crystal & symmetry & system & method & remark & E_form [eV/atom] \\
\hline
Ag3C2NaO6 & P-3m1 & - & r2SCAN meta-GGA & - & -1.1 \\
Ga3In9La2 & Cm & - & DFT-LDA & doubtful: it includes the strain energy of another functional's geometry & -0.3 \\
GaInS3 & R32 & - & DFT-LDA & - & -0.7 \\
KNaI2 & R-3m & - & r2SCAN meta-GGA & doubtful: it includes the strain energy of another functional's geometry & -1.7 \\
GeO4Si & I41md & - & DFT (PBE) & doubtful: it includes the strain energy of another functional's geometry & -1.9 \\
MgO3Zn2 & Cmc21 & - & WC & doubtful: it includes the strain energy of another functional's geometry & -1.9 \\
O3PbSn2 & P21/m & 2D form, layer number N = 1 & rev-vdW-DF2 & - & -1.3 \\
GaN6Sc4Y & C2 & - & DFT (PBE) & - & -1.5 \\
Hf2O9Pb3Zr & Cm & - & MACE-MPA-0 (machine-learned potential) & - & -2.7 \\
CHf2N & P4/mmm & - & DFT (PBEsol) & - & -1.5 \\
Na4S5Se & Cm & - & vdW-DF-cx & - & -0.8 \\
Al2CoRu & P4/mmm & - & MACE-MPA-0 (machine-learned potential) & - & -0.6 \\
AgAlLi2 & F-43m & - & PET-OMat-S (machine-learned potential) & - & -0.3 \\
Mo3S6Te2W & Pm & - & DFT-LDA & doubtful: it includes the strain energy of another functional's geometry & -0.8 \\
Ga4GeLi4Si3 & P-43m & - & PET-OMat-S (machine-learned potential) & - & -0.2 \\
Cl2GeP2Zn2 & C2 & 2D form, layer number N = 1 & PBEsol+D3(BJ) & doubtful: it includes the strain energy of another functional's geometry & -0.1 \\